{"compound": "YRh2B2", "space_group": "I4/mmm", "method": "r2SCAN", "magnetic moment [μB/atom]": 0.00}
{"compound": "He2MgNiF6", "space_group": "R-3", "method": "r2SCAN+U", "modulus of rigidity [GPa]": 34, "Young's modulus E [GPa]": 88}
{"compound": "kagome metal potassium vanadium antimonide", "system": "compare: mixture", "method": "RPBE", "volume calculated with the RPBE functional [A^3/atom]": 28.61, "RPBE enthalpy of formation ΔHf at 0 K [eV per atom]": -0.248, "largest magnetic moment on any atom in GGA-RPBE [Bohr magnetons]": 0.55}
{"compound": "SnLu2C", "space_group": "P6_3/mmc", "method": "PBEsol", "V/N [A^3/atom]": 19.9}
{"compound": "BeSi2As2", "space_group": "I4_1/amd", "method": "PBEsol", "thermal pressure coefficient at room temperature (PBEsol) [MPa/K]": 0.95}
{"compound": "Be2GeO4", "space_group": "I-42d", "system": "temperature: 300, bands: hse06, carriers: electrons, doping: 19", "method": "AMSET (r2SCAN's bands fitted to HSE06's, with spin-orbit coupling)", "AMSET thermopower at n = 10¹⁹ cm⁻³ and T = 300 K [μV/K]": -171, "maximum n-type power factor at room temperature (AMSET) [μW/(cm K²)]": 3.7, "peak n-type ZT at room temperature with an assumed lattice thermal conductivity": 0.10}
{"compound": "wurtzite ZnS", "space_group": "P63mc", "method": "at 0 K, r2SCAN+rVV10", "maximum clamped Pockels coefficient r^S [pm/V]": 1.84, "clamped Pockels figure of merit n³r maximised over direction [pm/V]": 23.6, "maximum clamped EO figure of merit n³r/εr (εr in the field direction) [pm/V]": 2.74}
{"compound": "IrBaF", "space_group": "R-3m", "method": "r2SCAN+rVV10", "E_form [eV per atom]": -2.10}
{"compound": "BaCS3", "space_group": "R3m", "method": "r2SCAN+rVV10", "magnetic moment [μB/atom]": 0.00}
{"compound": "LiZnPO4", "space_group": "Pnma", "method": "r2SCAN", "magnetic moment [μB/atom]": 0.00}
{"compound": "ZnBaLi7", "space_group": "P4/mmm", "method": "r2SCAN", "V/N [A^3/atom]": 24.9}
{"compound": "SnYP2", "space_group": "R-3m", "method": "r2SCAN", "E_form [eV per atom]": -0.75}
{"compound": "BiSbI2", "space_group": "C2/m", "method": "r2SCAN+rVV10", "calculated band gap Eg [eV]": 0.96}
{"compound": "W3Se4S2", "space_group": "P-6m2", "method": "r2SCAN", "effective mass of electrons [m0]": 0.45}
{"compound": "NbSeS", "space_group": "P6_3mc", "method": "r2SCAN+rVV10", "smallest eigenvalue of the plasma frequency tensor [eV]": 1.23, "solar absorptivity of a planar surface [%]": 67, "localised surface plasmon Q factor (−ε1/ε2) for 1064 nm light": 0.00, "R(1064 nm) [%]": 35, "light transmittance τv of a layer of thickness 10 nm under daylight illumination [%]": 48, "polarization-dependent reflectance difference (1064 nm) [points]": 1}
{"compound": "arsenious oxide (As2O3)", "space_group": "Pc", "method": "r2SCAN+rVV10", "E_form [eV per atom]": -1.29, "experiment": "As2O3 (monoclinic (claudetite), P21/c): formation enthalpy -654.8 kJ/mol (298 K)"}